We ran r2SCAN on SrSiF₆ (P4₂/mcm) and found that its volumetric mass density is 3.80 g/cm^3, its decomposition energy (negative if stable) is 31 meV/atom and its crystal binding energy relative to isolated atoms is 5.25 eV per atom.
When La₂MgCo (Pnma) is calculated with r2SCAN, the volumetric mass density is 5.76 g/cm^3, the crystal binding energy relative to isolated atoms is 3.54 eV per atom and the electronic DOS g(EF) is 0.99 per eV per atom.